We ran transition-state theory on rev-vdW-DF2//r2SCAN+rVV10 (no better than guessing on published processes) on the initial uptake of tricarbonyl(2,3-dimethylbutadiene)ruthenium with no inhibitor on bare Ru(0001) against SiOCH (modelled by methylated amorphous SiO2 with 2.8 Si-CH3 and 1.4 OH per nm²) (precursor pressure at the surface 10 Pa) (remark: this method missed its lab check on sticking probabilities; first steps on ideal surfaces, not a film's selectivity; one patch of a glass that a learned potential made; the slab may have a lower form; this approach missed its lab check on selectivity; uptake on Ru(0001) may be too high; uptake on SiOCH may be too low) and found that its log10 of the uptake rate on Ru(0001) over that on SiOCH (150 °C) is 14.3.